Simulation summary

Task: estimate the GGA-PBEsol result for CuCd2InS4 (I-42m).
Answer: Δω = ω(compressed) − ω_0 of the highest Raman-active mode at 1% linear compression 13.8 1/cm

Task: estimate the r2SCAN+rVV10 result for zinc-blende InSb.
Answer: Δω = ω(compressed) − ω_0 of the highest Raman-active mode at 1% linear compression 7.29 1/cm

Q: What does r²SCAN give for tetragonal As4 Be1 Cd1 Ge2 (I-4)?
A: The Δω = ω(compressed) − ω_0 of the highest Raman-active mode at 1% linear compression is 23.3 1/cm.

Q: What does GGA-PBEsol give for rhombohedral Sb1 Si1 Te3 (R-3)?
A: The Δω = ω(compressed) − ω_0 of the highest Raman-active mode at 1% linear compression is 1.11 1/cm.

Task: estimate the r2SCAN+rVV10 result for Sc2GeTe4 (R-3m).
Answer: Δω = ω(compressed) − ω_0 of the highest Raman-active mode at 1% linear compression 5.22 1/cm

Task: estimate the r²SCAN result for tetragonal Ge2 Pt7 Sn1 (I4/mmm).
Answer: Δω = ω(compressed) − ω_0 of the highest Raman-active mode at 1% linear compression 16.2 1/cm

Q: What does r²SCAN give for tetragonal Pt2Si?
A: The Δω = ω(compressed) − ω_0 of the highest Raman-active mode at 1% linear compression is 10.5 1/cm.

Q: What does r²SCAN give for orthorhombic Ga1 Ge1 Mo1 (Fdd2)?
A: The Δω = ω(compressed) − ω_0 of the highest Raman-active mode at 1% linear compression is 15.2 1/cm.